Computed values

At the HSE level, the (100) surface of Ba2Rh in P42/mnm (10.7 Å film) shows a WF of 2.12 eV.
At the HSE level, a neutral vacancy on the Ga sublattice in PtPdAgGa in P4mm (32-site supercell) shows a mean density of states in a window of roughly ±0.4 eV centred on EF of 0.221 states/eV per atom.
At the r²SCAN level, a (10-10)-oriented surface of Sc2Zn3Al in P63/mmc (9.1 Å thick film) shows a surface energy σ of 1.44 J m-2.
According to optPBE-vdW, the (110) surface of SrCa3Zn2 in P4mm (10.5 Å film) has a WF of 3.04 eV.
At the r²SCAN+D3(BJ) level, a neutral Rb self-interstitial in Rb3RhF6 in P-1 (pure-element reservoirs, 30-atom supercell) shows a defect formation energy of -0.65 eV.
At the HSE level, Mg6InAl in P4/mmm shows a mean density of states in a window of roughly ±0.4 eV centred on EF of 0.363 states/eV per atom.
At the MS-PBEl level, Fe5NiAl6 in Cmmm shows a total magnetic moment per atom of 0.18 μ_B/atom.
According to HSE, the (100) surface of Na2UO4 in Pbam (14.2 Å film) has an E_vac − E_VBM of 6.71 eV.
At the r²SCAN level, an Au substitutional on Zn in Rh2NiZn4 in I4/mmm (sublattice concentration 1/16) shows an a of 5.758 angstrom, a lattice parameter c of 6.048 angstrom, an average distance from the impurity site to the 6 nearest atoms of 2.631 angstrom and a ΔV_atom/V_atom of 1.309 %.
According to OFR2, NbPtSi in Pnma has a mean density of states in a window of roughly ±0.4 eV centred on EF of 0.560 states/eV per atom.
At the GGA-PBEsol level, a (100)-oriented surface of Zr4PtZn in C2/m (5.4 Å thick film) shows a surface energy σ of 2.16 J m-2.
According to HSE, a Li substitutional on Ni (next to 4 Ni and 8 Pt) in CrPt4Ni3 in C2/m (sublattice concentration 1/12) (remark: doubtful: the cell isn't fully relaxed) has a mean density of states in a window of roughly ±0.4 eV centred on EF of 0.303 states/eV per atom, a spin polarization near the Fermi level of -12.73 %, a net μ_spin per cell of 30.14 Bohr magnetons and a maximum site-projected spin moment of 3.221 Bohr magnetons.